HCOOH adsorbed on the clean p(2×2) Si0.5Ge0.5(100) surface with buckled dimers, adsorbed as the whole molecule, 0.82 per square nanometre / HSE06-D3//r2SCAN+rVV10 (remark: the same calculation in r2SCAN+rVV10 missed its lab check; one random arrangement of the alloy) / E_ads (negative for stable adsorption) -1.17 eV
clean (10-10)-oriented GaN surface, C atom (in C2H5Al; bonded to 3 H and C) of reacted AlEt3 (split into C2H5Al (on Ga and N) and 2 × C2H5 (on Ga)), surface concentration Γ = 1.01 nm⁻² / HSE06 ΔSCF on r2SCAN+rVV10 geometries (remark: not checked against measurements; other products may be lower) / C 1s core-level shift with respect to C bound to 3 H and one C in gas-phase triethylaluminum -0.20 eV
Ta2C (space group P-3m1), chlorine interstitial defect (Cl_i), a further low-energy defect structure, host C dislodged to an off-lattice position by Cl taking its site, 6 Ta and 1 C around the Cl atom, which lies 0.22 Å from the closest ideal C site / DFT-r2SCAN (remark: not checked against measurements; the lowest interstitial has a host atom off its site, which may take a high barrier to reach) / ΔE vs. r2SCAN ground-state site (Cl coordinated by 6 Ta, off-site host C), excl. ZPE 0.14 eV
Si2CN4 (space group Aea2), rhenium incorporated on the carbon sublattice (Re_C) / r2SCAN with HSE06 band edges (remark: spin-orbit coupling matters here, and is left out; less sure for a partly filled d or f shell; the carriers may be the host's own; a charge may not be stable; the host's gap may be too narrow) / ε(2-/-) − Ev 4.43 eV / Ec − ε(2-/-) 1.34 eV
MoSi2 (space group I4/mmm), sulfur trapped by the silicon vacancy, 5 Mo and 9 Si around the sulfur atom / DFT-r2SCAN (remark: rough, from a coarse k-mesh) / V_rel 0.3 Å^3
first-order saddle point on the gas-phase protolysis pathway from SiH2ClOCH3 + CH3OH to SiH2(OCH3)2 + HCl, singlet-state reaction / ωB97X-D3(BJ) / length of the breaking Si–Cl bond 2.53 angstrom / order of the breaking silicon-chlorine bond from Mayer analysis 0.56 / length of the breaking H–O bond 1.03 angstrom / order of the breaking hydrogen-oxygen bond from Mayer analysis 0.75 / Si-O distance (forming bond) 1.83 angstrom / Mayer's bond order for the nascent silicon-oxygen bond 0.69
W (space group Im-3m), Sn impurity on the (110) surface, stepped (5 4 -1) surface without reconstruction, 11.6 Å terraces, steps parallel to [1-11], one step-edge W replaced by Sn every 8.2 Å along the step / DFT-PBEsol (remark: converged only to about 0.04 eV) / ΔΦ relative to the clean surface -0.02 eV
short-circuited TaN(111)/Pca2_1-Hf0.5Zr0.5O2(001)/TaN(111) heterostructure with each electrode terminated by its Ta plane, 8 cation planes thick, ordered alloy, rock-salt TaN strained to fit the film, abrupt single-domain model, polarization counted from cubic fluorite, with 1/2 H added for each outermost cation at its top interface, polarized toward the top interface, at the interface that the polarization points toward / r2SCAN+rVV10 (remark: not checked against measurements; an electrode reconstructed) / number of contacts from film Hf to electrode N, normalized by interface area 1.3 per nm² / minimum Hf(film)–N(electrode) interatomic distance d_min 2.09 angstrom / mean contact distance between the film's hafnium and the electrode's nitrogen atoms 2.09 angstrom / number of contacts from film Zr to electrode Ta, normalized by interface area 13.9 per nm² / minimum Zr(film)–Ta(electrode) interatomic distance d_min 2.90 angstrom / mean contact distance between the film's zirconium and the electrode's tantalum atoms 3.40 angstrom
N_O near the Al2O3/GaN(0001) interface, in a-Al2O3, 1.1 Å from interface 1 with the Ga face (0001) of GaN, bonded to 2 Al and 1 Ga / HISS (remark: one site in one model; includes a wider rearrangement of the stack; its depth differs with its charge; the same calculation in HSE06 missed its lab check) / effective correlation energy U for defect charge q = +1 -1.62 eV / effective correlation energy U for defect charge q = 0 2.35 eV
the reaction Ni(iPr-amd)2(g) + AlI3(g) + 1/2 H2(g) → NiAl(s) + 2 CH3CH(CH3)NC(CH3)NC(CH3)CH3(g) + 3 HI(g), iPr-amd: N,N'-diisopropylacetamidinate / rev-vdW-DF2 (remark: this method missed its lab check, putting depositions too far uphill) / electronic contribution to the reaction energy 2.19 eV / free energy change of the reaction at 200 °C, 1 bar of each gas -0.22 eV / free energy change of the reaction at 300 °C, 1 bar of each gas -0.65 eV / free energy change of the reaction at 400 °C, 1 bar of each gas -1.06 eV
elementary step AlFI* → AlI* + F* on D0₂₃-type ZrAl3(110) with Al termination / RPBE//rev-vdW-DF2 / activation barrier relative to the adsorbed reactant 0.43 eV
α-Al2O3 (space group R-3c), C on Al's site, charge -1, no free-carrier scattering, 1e20 defects/cm³ / r2SCAN + T-matrix and Boltzmann transport (remark: this method missed its lab check on dopants that give free carriers; the defect's scattering is probably a little low) / defect contribution to the mean phonon scattering rate at 2 THz 0.85 ns⁻¹ / defect contribution to the mean phonon scattering rate at 3 THz 4.5 ns⁻¹ / defect contribution to the mean phonon scattering rate at 4 THz 17 ns⁻¹ / defect contribution to the mean phonon scattering rate at 6 THz 170 ns⁻¹ / defect contribution to the mean phonon scattering rate at 8 THz 170 ns⁻¹ / defect contribution to the mean phonon scattering rate at 12 THz 190 ns⁻¹
amorphous InGaZnO4 with 6.9 OH per nm², band of the bend of OH bonded to Ga and In (the 4th highest in wavenumber of 4 such; one mode per cell) at the reacting site before the step O-H* + MoO2Cl2 → O-MoO2Cl* + HCl, 1.2 nm² cell / DFT-PBEsol (remark: not checked against measurements; one small patch, and a learned potential made the glass; less sure, as it couples to atoms that were held) / infrared band strength per cell for out-of-plane polarisation 17 km/mol
Ga at the Σ5 (210)[001] symmetric tilt grain boundary in bcc Mo, substituting on the most open Mo site, one solute atom per 0.89 nm² / DFT-r2SCAN (remark: this method missed its lab check) / segregation energy ΔE_seg from a bulk Mo substitutional site (negative if bound) -0.12 eV
β-Ga2O3 (space group C2/m), niobium incorporated on the gallium sublattice (Nb_Ga), charge +1, spin 1/2, on the Ga site with 6 O at a mean 2.00 Å, about Cs symmetry, nucleus: O with 2 Ga at 1.85 to 1.97 Å and 1 Nb at 2.00 Å, 2.0 Å from the atom with the most spin, mean of 2 alike / r2SCAN on HSE06 geometries / ¹⁷O NQCC -3.00 MHz / spin-up minus spin-down electron count in the atom's Voronoi cell 0.042 electrons
the gas-phase abstraction GaF3 + GeH3 → GaF2 + GeH3F / r2SCAN-D4//ωB97X-D3(BJ) / ΔH_rxn at 298 K -19.9 kJ mol⁻¹